DFT results

Calculations on a surface Si atom (bonded to H and 2 Si, and to N of the adsorbate; 0.1 Å above the adsorbate-free surface's top heavy atom) beside reacted Co(CO)3(NO) (inserted into a surface Si-Si bond) on Si(100)-(2×1):H with H–Si–Si–H dimers (0.85 nm⁻² coverage) with r2SCAN on r2SCAN+rVV10 geometries (remark: other products may be lower) yield a Q_Bader of Si (ground state) of 1.36 e and a Bader charge of Si with the core hole (hole charge included) of 0.38 e.
With r2SCAN on r2SCAN+rVV10 geometries, we obtain for a surface Si atom (bonded to 4 O; 1.8 Å below the surface's top heavy atom; one of 4 alike) of hydroxylated α-cristobalite SiO₂(101) (single silanols, 4.9 OH/nm²) a Q_Bader of Si (ground state) of 3.23 e and a Bader charge of Si with the core hole (hole charge included) of 3.50 e.